Simulation summary

[r2SCAN ΔSCF] amorphous ternary oxide containing indium and gallium in a mole ratio of 1 to 5, O atom (neighbours Ga at 1.90 Å (which has 4 O), Ga at 1.98 Å (4 O), Ga at 2.01 Å (4 O); 1.87 Å from the defect) at an O vacancy (charge +2; the missing O was bonded to 3 Ga; nearest metals Ga at 1.8 Å, Ga at 1.9 Å, Ga at 3.3 Å, Ga at 3.5 Å and Ga at 3.6 Å) (remark: not checked against measurements; a learned potential made the glass; includes a lasting rearrangement of the glass; without the cell's charged background, about 0.2 eV higher per unit of positive charge): core-level O 1s binding-energy shift (relative to its element's mean in the defect-free film) = 0.87 eV
[r²SCAN] cubic Sc2O3, Sc-site Zr paired with O-site F, lowest-energy configuration for each charge state (remark: the supercell may bias an open shell's anisotropy; not checked against measurements): slope of the formation energy with tensile biaxial strain in the (001) plane (charge -1, Fermi level at the valence band top, minimum over orientations) = -130 meV/%, slope of the formation energy with tensile biaxial strain in the (001) plane (charge -1, Fermi level at the valence band top, maximum over orientations) = -118 meV/%, slope of the formation energy with tensile strain under uniaxial stress along [110] (charge -1, Fermi level at the valence band top, minimum over orientations) = -64 meV/%, slope of the formation energy with tensile strain under uniaxial stress along [110] (charge -1, Fermi level at the valence band top, maximum over orientations) = -35 meV/%
[optB88-vdW//rev-vdW-DF2] NiSi(010) surface step SiH3I(ad) → SiH3(ad) + I(ad) (Ni/Si-terminated, cell edges b < a < c) (remark: not checked against measurements; a pose with a barely broken bond is lower): reaction energy (each species adsorbed separately) = -0.68 eV
[LDA on r2SCAN+rVV10 geometries] vacuum-separated Hf0.5Zr0.5O2 (001) slab containing 6 cation layers and constructed from the monoclinic structure (space group P21/c), Hf and Zr alternating by plane, 2×1 in-plane cell, bare surfaces, substitutional La on Hf (2) and O vacancies (1) per 53 Å² cell, dopants in the outermost cation layer at the face with the lower undoped vacuum level (remark: not checked against measurements; includes a lasting rearrangement of the host): solution energy (taking up hexagonal La2O3 and giving off monoclinic HfO2) = -0.999 eV per La, change on doping in the vacuum-level step (face with the higher vacuum level before doping minus face with the lower vacuum level before doping) = 1.59 eV
[rev-vdW-DF2//r2SCAN+rVV10] θ-phase TaN(0001) with one monolayer of NH occupying the lattice sites of the next N layer, reaction N-H* + Hf(NMe2)4 → N-Hf(NMe2)3* + HNMe2 (first ligand exchange), cell cross-section 0.89 nm² parallel to the surface (remark: r2SCAN+rVV10 missed its lab check on barriers; a higher saddle may lie on the way; crowded by its periodic images; includes a rearrangement after desorption; its electronic state is in doubt): overall barrier (largest rise from any state to a later one, desorption included) = 0.77 eV
[G0W0@ωB97X-D3(BJ)//ωB97X-D3(BJ)] gaseous HfCp(NMe2), name: (cyclopentadienyl)(dimethylamido)hafnium (remark: not checked against measurements; spin-contaminated): binding energy of occupied level 7 (counted from the highest, with levels of like energy grouped) = 13.5 eV, binding energy of occupied level 8 (counted from the highest, with levels of like energy grouped) = 13.8 eV, binding energy of occupied level 9 (counted from the highest, with levels of like energy grouped) = 14.7 eV, binding energy of occupied level 10 (counted from the highest, with levels of like energy grouped) = 15.3 eV, binding energy of occupied level 11 (counted from the highest, with levels of like energy grouped) = 17.6 eV, binding energy of occupied level 12 (counted from the highest, with levels of like energy grouped) = 18.0 eV
[PBEsol ΔSCF on r2SCAN+rVV10 geometries] Si(100)-(2×1), with one H on each dimer atom, surface Si atom (bonded to 3 Si, and to V of the adsorbate; level with the adsorbate-free surface's top heavy atom) beside the adsorbed product of the step Si-H* + VO(OiPr)3 → Si-VO(OiPr)2* + iPrOH, coverage 0.85 per nm² (remark: its lab check passed, but had no case like this; the product may have lower forms): core-level Si 2p3/2 binding energy (from the vacuum level of the adsorbate-free surface, calibrated to one measured line) = 103.84 eV, core-level Si 2p3/2 binding-energy shift (relative to the substrate's own line) = -0.15 eV
[transition-state theory with Eckart tunneling on r2SCAN-D4//ωB97X-D3(BJ)] the gas-phase abstraction RuF5 + CH3 → RuF4 + CH3F (remark: not checked against measurements; overstated, as the saddle lies below the reactants): log10 of the rate constant in cm³ molecule⁻¹ s⁻¹ (100 °C, high-pressure limit) = -10.8, log10 of the rate constant in cm³ molecule⁻¹ s⁻¹ (200 °C, high-pressure limit) = -11.2, log10 of the rate constant in cm³ molecule⁻¹ s⁻¹ (300 °C, high-pressure limit) = -11.5, log10 of the rate constant in cm³ molecule⁻¹ s⁻¹ (400 °C, high-pressure limit) = -11.7
[r2SCAN+rVV10] bilayer of GaSe-type In2SSe (S-In-In-Se from the bottom) with its upper layer shifted 5/12 of the cell's long diagonal from AbbA AbbA stacking, sites lettered from the bottom, anions in capitals, AbbA BccB is at 1/3 (remark: not checked against measurements): energy relative to AbbA BccB stacking = 10.98 meV per unit cell, interlayer spacing between the facing atomic planes = 3.144 Å, electrostatic potential step (vacuum above minus below) = 329.8 mV
[LDA] polar o-Hf0.5Zr0.5O2 with 3.12% of the cations replaced by Zn and 1.56% of the O sites left vacant as compensation, in-plane cell vectors of the polar phase's (001) plane scaled by +2% biaxial strain, own orientation of lowest energy, one special quasi-random Zr16Hf15ZnO63 cell (remark: not checked against measurements): shortest edge of the pseudocubic cell = 4.932 Å, middle edge of the pseudocubic cell = 5.095 Å, longest edge of the pseudocubic cell = 5.294 Å
[optB88-vdW//rev-vdW-DF2] Nb(CH3)3Cl2* → Nb(CH2)(CH3)2Cl2* + H* on I-precovered, Si-terminated NbSi2(10-12) (5.2 I/nm²), 1.53 nm² of surface per periodic cell (remark: the same calculation in rev-vdW-DF2 missed its lab check on clean surfaces' barriers): activation barrier from the adsorbed reactant = 1.39 eV, energy of the transition state relative to the gas-phase reactant = 0.57 eV
[r2SCAN ΔSCF] non-crystalline InGaZnO4, In atom (with a share of the trapped electrons; neighbours O at 2.21, 2.25, 2.26 and 2.28 Å; nearest metal In at 2.83 Å; 1.59 Å from the defect) at an O vacancy with one H 3.5 Å away (charge -1; as H on metal; the missing O was bonded to 3 In and 1 Ga; the metals nearest to the vacant site are In at 1.6 Å, In at 1.8 Å, In at 2.2 Å, Zn at 3.5 Å and Ga at 3.6 Å) (remark: not checked against measurements; a learned potential made the glass; metals trap two of the electrons, and in HSE06 such forms are almost never as stable as charge +1; without the cell's charged background, about 0.2 eV higher per unit of positive charge): core-level In 3d binding-energy shift (relative to its element's mean in the defect-free film) = -0.11 eV
[r2SCAN ΔSCF on r2SCAN+rVV10 geometries] bare TiN (100) substrate, surface Ti atom (bonded to 5 N, and to Si of the adsorbate; level with the adsorbate-free surface's top heavy atom) beside the adsorbed product of the step SiH(NMe2)3 → SiH(NMe2)2* + NMe2*, θ = 0.86 nm⁻² (remark: its lab check passed, but had no case like this; the program warned about the relaxation's electronic state; its calibration, in a metal, may not carry over; the product may have lower forms): core-level Ti 2p3/2 binding energy (from the Fermi level, calibrated to one measured line) = 454.78 eV
[HSE06 on r2SCAN geometries] amorphous multicomponent oxide with In, Ga and Zn cations in a mole ratio of 2:1:1, Ga atom (with a share of the trapped electrons; neighbours O at 1.88, 1.91 and 2.06 Å; nearest metal In at 2.65 Å; 1.59 Å from the defect) at an O vacancy with one H 2.9 Å away (charge -1; as H on metal; the missing O was bonded to 2 In, 1 Ga and 1 Zn; the metals nearest to the vacant site are Ga at 1.6 Å, In at 1.9 Å, Zn at 2.3 Å, In at 2.3 Å and Zn at 3.0 Å) (remark: such values missed their lab check; a learned potential made the glass; it may ionize in a larger cell; metals trap two of the electrons, and in HSE06 such forms are almost never as stable as charge +1; the sign means little, as η is near 1): quadrupole coupling C_Q of ⁷¹Ga = 17.3 MHz, field-gradient asymmetry η = 0.95
[HSE06//r2SCAN+rVV10] initially bare 4H-SiC(11-20), after adsorbing 0.9 HF per nm², reaction HF(g) → HF(surface, split or whole), 1.07 nm² cell (remark: r2SCAN+rVV10 missed its lab check on metals): mean reaction energy (from zero up to this coverage) = -3.71 eV
[HISS] HfZrO4 [Pc], Hf-site Rh, spin magnetic moments of 1 and 0 μB in charge states -2 and -3, respectively, metastable in charge state -2: mass-weighted displacement ΔQ between the charge states (-2/-3) = 3.00 amu^½ Å, largest displacement of an atom between the charge states (-2/-3) = 0.41 Å